monoclinic VFe$_2$Pt$_2$ intermetallic in C2/m; SevenNet-l3i5 (machine-learned potential) (remark: doubtful: it relaxed to a cell whose proportions differ from the given one's by over 8%); volume 13 Å³/atom
orthorhombic barium strontium chloride Ba$_2$SrCl$_6$ in Immm; HSE06; computed smallest direct gap 6.795 eV